AgBr₃CsNa (P2₁/m, monoclinic); r2SCAN+rVV10; modulus of the sodium nuclear quadrupole coupling e²Qq/h: 0.573 MHz; highest Na NQR frequency: 0.328 MHz; principal EFG component Vzz at the Ag site: -2.45 ×10²¹ V/m²; EFG asymmetry parameter η at the Ag site: 0.23